Heusler InCu2Zr; RPA@r²SCAN; ΔEf: -0.30 eV per atom
BiSbO4 (space group I41/a), on the lattice of BiVO4; r2SCAN meta-GGA; lowest optical-branch frequency at the BZ center (negative for an imaginary mode): 28.71 cm^-1
HgCu2Zr (space group Fm-3m, No. 225); PET-MAD-S 1.6 (machine-learned potential); lowest optical-branch frequency at the BZ center (negative for an imaginary mode): 127.0 cm^-1
YBO2S (space group Cmc21, No. 36); AM05; cell volume per atom: 18.3 Å³ per atom
HgCd5SSe5 (space group R3, No. 146); DFT (PBEsol); lowest optical-branch frequency at the BZ center (negative for an imaginary mode): 29.30 cm^-1
ordered Mg0.4Cd0.4Hg0.2Te (space group R3m, No. 160); HSE06 hybrid DFT; computed minimum direct band gap: 1.290 eV
HfRuFeSi (space group Imm2); HISS; cell volume per atom: 13.5 Å³ per atom
SnCaSeO6 (space group P312, No. 149); DFT (PBEsol); ε(0): 10.8